Q: What does r²SCAN give for Au2Zn2Sb (I4/mmm, tetragonal)?
A: The maximum ρλ over the transport axes is 19.1 ×10⁻¹⁶ Ω m².